According to r²SCAN, a Ga atom (bonded to 4 O; 3.48 Å from the defect) at interstitial H (charge -1; as H on metal; nearest metals Zn at 1.7 Å, Ga at 1.9 Å, In at 3.0 Å, In at 3.3 Å and Zn at 3.4 Å) in amorphous InGaZnO4 (remark: such values missed their lab check; a learned potential made the glass; usually not the lowest form at this charge) has a gallium-71 quadrupolar coupling C_Q of -18.7 MHz and an electric field gradient asymmetry parameter of 0.14.

At the LAK on r2SCAN geometries level, a Ga atom (with a share of the trapped electrons; neighbours O at 1.89, 1.92 and 1.94 Å; nearest metal Zn at 2.38 Å; 3.25 Å from the defect) at interstitial H (charge -1; as a hydroxyl; nearest metals Zn at 2.4 Å, Zn at 2.5 Å, Ga at 2.5 Å, Zn at 2.8 Å and In at 3.1 Å) in amorphous 1:3:2 indium-gallium-zinc oxide (remark: such values missed their lab check; a learned potential made the glass; metals trap two of the electrons, and in HSE06 such forms are almost never as stable as charge +1; includes a lasting rearrangement of the glass) shows a gallium-71 quadrupolar coupling C_Q of -32.3 MHz and an electric field gradient asymmetry parameter of 0.15.

According to r²SCAN, a Ga atom (with a share of the trapped electrons; neighbours O at 1.90, 1.96 and 1.99 Å; nearest metal Ga at 2.49 Å; 1.62 Å from the defect) at an O vacancy (charge 0; the missing O was bonded to 3 Ga; nearest metals Ga at 1.6 Å, Ga at 1.6 Å, Ga at 3.0 Å, Ga at 3.1 Å and Ga at 3.8 Å) in amorphous Ga2O3 (remark: such values missed their lab check; a learned potential made the glass) has a gallium-71 quadrupolar coupling C_Q of -24.8 MHz and an electric field gradient asymmetry parameter of 0.27.

According to r²SCAN, a Ga atom (bonded to 5 O at 1.88 to 2.04 Å) (the lower in coupling of 2 such) in amorphous 1:2:1 indium-gallium-zinc oxide (defect-free, quenched sample 4) (remark: such values missed their lab check; a learned potential made the glass) has a gallium-71 quadrupolar coupling C_Q of -10.8 MHz and an electric field gradient asymmetry parameter of 0.89.